DFT results

With HSE06, we obtain for an N dangling bond (backed by three Ga) near the interface of Al2O3 on GaN(0001) (1.3 Å into the GaN from interface 2, the N face, (000-1), of GaN against Al2O3) (remark: one site in one model; this method failed its lab check on Si and SiC) a vertical level above valence band of GaN (charge 0 to -1) of 2.17 eV, a relaxation energy after the vertical transition (charge 0 to -1) of 0.82 eV, a vertical level above valence band of GaN (charge -1 to 0) of 0.58 eV, a relaxation energy after the vertical transition (charge -1 to 0) of 0.77 eV and a mass-weighted displacement ΔQ between the charge states (0/-1) of 2.0 amu^½ Å.